We ran DFT-PBEsol on PtNi₂Ti in P4/mmm, no. 123 (+3% biaxial strain in the (001) plane) and found that its mean Fermi velocity is 1.672 10⁵ m/s, its energy relative to the unstrained cell is 21.59 meV/atom and its mean in-plane stress, positive in tension is 8.758 GPa. When lanthanum monobismuthide (LaBi) in P4/mmm, no. 123 (at 3 GPa) is calculated with TM (remark: doubtful), the mean Fermi velocity is 3.693 10⁵ m/s.